When an O atom (bonded to 2 In and 1 Ga at 1.85 to 2.13 Å) in InGaZnO₄ (amorphous, quench rate = 3 K/ps) (quenched structure 8, no defects) is calculated with r2SCAN with semicore states (remark: such values missed their lab check; a learned potential made the glass), the quadrupole coupling C_Q of ¹⁷O is 3.18 MHz.